RPBE//rev-vdW-DF2 run on reaction SiO* → O* + Si* on Si-terminated MnP-type RhSi(011) (axes b < a < c) finished: barrier height from the adsorbed reactant to the transition state = 1.13 eV, transition-state energy referenced to the vapour-phase reactant = -1.29 eV
hybrid DFT (HSE06) run on 4H-carborundum, interstitial fluorine adjacent to interstitial oxygen, 4H polytype, charge 0, spin 1/2, about Cs symmetry, nucleus: F with 2 Si at 1.80 to 2.06 Å, part of the defect, 2.09 Å from the atom with the most spin (remark: this charge is never the stable one; in a test radical the isotropic part was over 25% off the all-electron value) finished: smallest-magnitude ¹⁹F HFC tensor principal component = 110 MHz, principal value of A(¹⁹F) with the second-largest magnitude = 114 MHz, largest-magnitude principal value of the ¹⁹F hyperfine tensor = 310 MHz, core spin-polarization component of the ¹⁹F isotropic HFCC = -41.8 MHz
one-shot HSE06 on r2SCAN+rVV10 orbitals and geometries run on isolated slab with 8 metal-atom layers built from bulk P42/nmc HfO2 in the (100) orientation, indexed on a 3.6 × 3.6 × 5.2 Å cell, with 3 × (O replaced by NH) on each face per 37 Å² cell (remark: not checked against measurements; it may have no barrier to the lower form; sensitive to the arrangement of H; only metastable; the k-mesh can miss a band edge) finished: IP (average of both sides) = 5.29 eV, average electron affinity (EA) of the top and bottom surfaces = 0.85 eV, calculated electronic band gap (counting any surface states) = 4.44 eV
scalar-relativistic LDA run on isolated neutral Na–Cs atom pair, lowest electronic state found, spin-unrestricted (remark: unlike r2SCAN's) finished: 2M_S at R = 0.45 Å = 2
r2SCAN+rVV10 on rescaled rev-vdW-DF2 geometries run on Cu(100) with one Cu atom 3.6 Å below the surface replaced by Ag (remark: the same calculation in rev-vdW-DF2 missed its lab check on pure metals) finished: substitutional energy of Ag at the Cu site (μ_Ag and μ_Cu from the pure solids) = 0.52 eV, energy of segregation from the corresponding site 5.4 Å deep to this site (negative if favorable) = 0.00 eV
HSE06-D3//r2SCAN+rVV10 run on SiH3(NEt2) adsorbed on bare α-Al2O3(0001), coverage 0.73 per nm², reacted: split into SiC4H12N (on Al and O) and H (on Al), 1 Si-H bond opened (remark: not checked against measurements; other products may be lower) finished: reactive chemisorption energy, gas-phase reference (negative = exothermic) = -2.78 eV
r2SCAN ΔSCF run on hafnon (hafnium orthosilicate), lanthanum atom occupying a hafnium lattice site, charge -1, atom: Hf with 8 O at 2.10 to 2.38 Å, 3.6 Å from the defect (remark: such values missed their lab check, which had only other elements; the frozen core may make Hf's shifts 10 to 20% too large) finished: Hf 4f core-level binding energy shift from the defect-free crystal = -0.31 eV, initial-state Hf 4f binding-energy shift with respect to the pristine crystal = -0.32 eV, final-state contribution to the Hf 4f core-level shift relative to the perfect crystal = 0.01 eV
DD-PBE0 on r2SCAN geometries run on single interstitial Rh atom in a-SiO2, charge +3, Fermi level at mid-gap, mean over cells' lowest sites (remark: not checked against measurements; a learned potential made the glass) finished: solution energy with a gas-phase Rh atom as reference = 4.53 eV